Calculated properties

DFT-PBEsol run on monoclinic Al1 Ga1 N2 [Cm], neutral Al self-interstitial, 36 atoms per supercell, pure elements as reference finished: formation enthalpy = 7.27 eV
B3LYP run on half-Heusler YNiSb, neutral Ni-on-Sb antisite, supercell of 24 atoms (remark: doubtful: the moment doesn't fit the electron count, so bands are partly filled on this k-mesh) finished: calculated electronic gap between occupied and empty levels = 0.000 eV, total spin magnetic moment of the cell = 0.750 μ_B, maximum local spin moment = 0.637 μ_B
DFT-PBE run on HfZr7C5N3 [Cm] (remark: doubtful: it includes the strain energy of another functional's geometry) finished: enthalpy of formation = -1.28 eV per atom
DFT-PBEsol run on rhombohedral Cr1 Na1 Se2 [R3̄m], (112̄0) face, 7.4 Å thick finished: calculated band gap = 0.00 eV